We ran DFT-r2SCAN on Al at the Rh/SiO2 coincidence phase boundary, (111) plane of Rh against the O-terminated (0001) plane of α-quartz SiO2 (1 solute per 0.81 nm², 13:4 surface unit cell match, twist angle 13.9°, SiO2 strain -1.5% and -1.5%) (remark: not checked against measurements; an idealized interface, with no sites tried inside the SiO2; a lower, rearranged form isn't counted) and found that its impurity segregation energy from substitutional solution in bulk rhodium, energetically most favourable site (negative if bound) is -1.99 eV.